Crystal; Space group; Case; Theory; Remark; Result
Si; -; Si self-interstitial (Si_i), charge +1, spin 1/2, about C3v symmetry, nucleus: Si with 5 Si at 2.35 to 2.52 Å, 2.52 Å from the atom with the most spin, mean of 3 alike; HSE06; this charge is never the stable one; "spin-up minus spin-down electron count in the atom's Voronoi cell 0.033 electrons; p-projected spin magnetization within the atom's PAW sphere -0.003 electrons; d contribution to the site's PAW-sphere spin magnetisation 0.007 electrons"
4H-SiC; P63mc; Ga on Si's site, 4H polytype, charge 0, spin 1/2, on the hexagonal site of Si, about C1 symmetry, nucleus: Si with 4 C at 1.87 to 1.90 Å, 4.86 Å from the atom with the most spin; HSE06; -; "spin-up minus spin-down electron count in the atom's Voronoi cell 0.010 electrons; l = 0 projected spin population in the atom's PAW sphere -0.002 electrons; p-projected spin magnetization within the atom's PAW sphere 0.005 electrons; d contribution to the site's PAW-sphere spin magnetisation 0.007 electrons"
beta-Si3N4; -; O–C defect pair (O_i–C_Si), charge -1, spin 1/2, about C1 symmetry, nucleus: Si with 4 N at 1.71 to 1.75 Å, 1.71 Å from the atom with the most spin; r2SCAN on HSE06 geometries; this charge is never the stable one; spin-up minus spin-down electron count in the atom's Voronoi cell 0.004 electrons
monoclinic HfO2; P21/c; B on Hf's site, charge +1, spin 1, about C1 symmetry, nucleus: Hf with 7 O at 2.02 to 2.34 Å, 4.03 Å from the atom with the most spin; DD-PBE0 on HSE06 geometries; a lower, rearranged state exists; spin-up minus spin-down electron count in the atom's Voronoi cell -0.014 electrons